DFT results

| formula | space group | method | total magnetic moment per atom [μB/atom] |
|---|---|---|---|
| orthorhombic perovskite barium cerate | Pnma | HSE | 0.0 |